{"compound": "CsW3O9", "space_group": "No. 191", "system": "at 10 GPa", "method": "PBEsol", "change in cell volume [%]": -4.821}
{"compound": "MoReS4", "space_group": "No. 187", "system": "at 4 GPa", "method": "PBE+D3(BJ)", "change in cell volume [%]": -5.830}
{"compound": "Si6C5Ge", "space_group": "No. 156", "system": "at 1.5 GPa", "method": "rev-vdW-DF2", "change in cell volume [%]": -1.168}
{"compound": "Pt2Pd3Ge2Sn3", "space_group": "No. 156", "system": "at 4 GPa", "method": "r²SCAN", "change in cell volume [%]": -3.713}
{"compound": "lithium indium oxide", "space_group": "No. 123", "system": "at 15 GPa", "method": "rev-vdW-DF2", "change in cell volume [%]": -8.646}
{"compound": "shandite Ni3Sn2S2", "system": "at 15 GPa", "method": "PBEsol", "change in cell volume [%]": -11.46}
{"compound": "ordered Sn0.375Ge0.625", "space_group": "No. 156", "system": "at 0.5 GPa", "method": "PBE", "change in cell volume [%]": -1.038}
{"compound": "LuAuSn", "space_group": "No. 186", "system": "at 3 GPa", "method": "PBEsol", "change in cell volume [%]": -3.082}
{"compound": "Ni3AgCuIn", "space_group": "No. 187", "system": "at 2.5 GPa", "method": "PBEsol", "change in cell volume [%]": -1.508}
{"compound": "ordered Si0.5Ge0.25Sn0.25", "space_group": "No. 156", "system": "at 2 GPa", "method": "PBE", "change in cell volume [%]": -2.969}
{"compound": "AgPbAs", "space_group": "P42/mmc", "system": "at 3 GPa", "method": "PBEsol", "change in cell volume [%]": -5.977}
{"compound": "RuCoSi4", "space_group": "No. 166", "system": "at 4.5 GPa", "method": "PBEsol", "change in cell volume [%]": -2.264}